DFT results

Calculations on BaAl2HfO6 (space group P4/mmm) (at 5 GPa) with revTPSS yield a V/N of 10.2 Å³/atom.

Calculations on NbAl12 (space group Im-3, no. 204) with PBE yield a V/N of 17.3 Å³/atom.